{"formula": "ordered Ba0.5Ca0.5Zr0.5Ti0.5O3", "sg": "No. 216", "xc": "LDA+U", "electron effective mass m* [m0]": 0.57}
{"formula": "GaAl2P3", "sg": "P3m1", "case": "(11-20) surface, 9.6 Å film", "xc": "HSE06@PBE", "computed electronic band gap [eV]": 1.67}
{"formula": "Bi2GeSe4", "sg": "No. 160", "case": "Ge_i⁰ center, 28-atom supercell, referenced to the pure elements", "xc": "DFT-LDA", "remark": "doubtful: it includes the strain energy of another functional's geometry", "formation energy E_f [eV]": 0.68}
{"formula": "MgO", "case": "Li_i⁰ center, O-rich limit, 54-atom supercell", "xc": "MACE-MPA-0 (machine-learned potential)", "formation energy E_f [eV]": 2.80}
{"formula": "LiFeP", "sg": "P4/nmm", "case": "Pt substituting for Fe, 1 in 8", "xc": "vdW-DF-cx", "electronic density of states near the Fermi level (within about 0.4 eV) [states/eV per atom]": 0.398}
{"formula": "(010)-oriented NNi3Ru surface", "sg": "No. 12", "case": "d_slab = 5.9 Å", "xc": "r2SCAN+rVV10", "electronic density of states near the Fermi level (within about 0.2 eV) [states/eV per atom]": 1.172}
{"formula": "cooperite (PtS)", "case": "(101) slab, d_slab = 18.1 Å", "xc": "r²SCAN", "⟨dNN⟩ [Å]": 2.295, "film thickness (nucleus to nucleus) [Å]": 16.52, "closest atom–atom distance [Å]": 2.227}
{"formula": "NaCuSe", "sg": "P4/nmm", "case": "neutral Xe interstitial, 24-atom cell, from the pure elements", "xc": "GGA-PBEsol", "formation energy E_f [eV]": 4.96}
{"formula": "(001)-oriented B27 SiTi surface", "case": "d_slab = 5.0 Å", "xc": "r²SCAN", "work function φ [eV]": 4.36}
{"formula": "MoGe", "sg": "P213", "xc": "GGA-PBEsol", "formation enthalpy [eV per atom]": -0.20}
{"formula": "FeNi", "case": "(101)-cut slab, ~10 Å slab cut parallel to {111} of the cubic parent structure, with Al occupying the outermost Fe sites", "xc": "GGA-PBEsol", "electronic density of states near the Fermi level (within about 0.2 eV) [states/eV per atom]": 0.713, "spin polarisation in the vicinity of the Fermi level [%]": -25.70, "maximum atom-resolved spin moment [μB]": 2.492}
{"formula": "AlCo", "case": "(110)-cut slab, ≈8 Å thick, Al → Fe substitution at the outermost Al sites", "xc": "RPBE", "magnetization M [μB/atom]": 1.16}
{"formula": "ordered Sn0.5Ge0.5Se2", "sg": "No. 10", "case": "freestanding sheet, 2 ML", "xc": "PBE+D3(BJ)", "remark": "doubtful", "work function φ [eV]": 5.68}
{"formula": "GePt2", "sg": "No. 157", "xc": "WC", "electronic density of states near the Fermi level (within about 0.4 eV) [states/eV per atom]": 0.228}
{"formula": "Ni", "case": "Ni_i⁰ center, 27 atoms/cell", "xc": "DFT-LDA", "remark": "doubtful", "net spin magnetic moment per cell [μB]": 15.8}
{"formula": "Ge4MoSi4Ta3", "sg": "No. 107", "xc": "GGA-PBE", "electronic density of states near the Fermi level (within about 0.4 eV) [states/eV per atom]": 0.278}
{"formula": "ordered Hf0.5Zr0.5O2", "sg": "No. 7", "case": "V_O⁰ center (site 4 of 4), 24 atoms/cell", "xc": "GGA-PBE", "computed maximum bandgap in the neighbourhood of the Fermi energy [eV]": 2.593, "computed energy gap between occupied and unoccupied states [eV]": 1.016}
{"formula": "(110)-oriented GeSiW surface", "sg": "No. 107", "case": "d_slab = 9.2 Å", "xc": "GGA-PBEsol", "⟨dNN⟩ [Å]": 2.544, "film thickness (nucleus to nucleus) [Å]": 7.273, "closest atom–atom distance [Å]": 2.492}
{"formula": "GaInO4Zn", "sg": "No. 160", "case": "V_O⁰ center (next to 1 Ga and 3 In), 28 atoms/cell", "xc": "DFT-LDA", "avg. 1NN radial relaxation around the defect (+ outward, − inward) [Å]": -0.017, "maximum host-atom displacement [Å]": 0.089}
{"formula": "ordered ZrS0.5SeTe0.5", "sg": "No. 6", "xc": "vdW-DF-C09", "remark": "doubtful: it includes the strain energy of another functional's geometry", "formation enthalpy [eV per atom]": -1.39}
{"formula": "MgO4Rh2", "sg": "No. 141", "case": "Ru_Rh center, 1 of 8 replaced", "xc": "r²SCAN", "lattice parameter a [Å]": 6.064, "length of lattice vector c [Å]": 8.517, "average distance from the dopant site to its 6 nearest neighbors [Å]": 2.072, "ΔV/V (per-atom volumes) [%]": 0.156}
{"formula": "CHfNZr", "sg": "No. 156", "case": "V_Zr⁰ center, 36-atom supercell, referenced to the pure elements", "xc": "PET-OMat-S (machine-learned potential)", "formation energy E_f [eV]": 6.13}
{"formula": "InGa2Sb3", "sg": "I-4m2", "xc": "r²SCAN", "formation enthalpy [eV per atom]": -0.21}
{"formula": "(0001)-oriented δ-Al3Ni2 surface", "sg": "No. 164", "case": "d_slab = 19.6 Å", "xc": "PBE+D2", "remark": "doubtful: it includes the strain energy of another functional's geometry", "surface energy per unit area [J m-2]": 2.09}